{"formula": "an O vacancy near the interface of SiO2 on Si(001) (model 2)", "case": "1.4 Å into the amorphous SiO2 from interface 1, at a site bonded to 2 Si", "xc": "DFT-HSE06", "remark": "one site in one model; shallow levels aren't counted", "stable defect charge state q from VBM to CBM of Si [e]": 0.00}